DFT results

vacuum-separated HfO2 (100) slab containing 6 cation planes and constructed from the non-centrosymmetric orthorhombic structure (space group Pca2_1), polar c direction, nothing adsorbed, each 51 Å² 1×2 cell with 1 O vacancy and 2 Sc in place of Hf, Sc in the second cation plane from the top
functional: r2SCAN+rVV10
remark: not checked against measurements
average effective coordination number of Sc: 5.35
average nearest-neighbor bond length of Sc: 2.087 Å
mean net atomic charge of Sc from Bader analysis: 2.09 e
Sc–Sc nearest-neighbour separation: 3.66 Å
minimum Sc–oxygen vacancy separation: 2.15 Å
avg. bond-vector change (far from dopants): 0.02 Å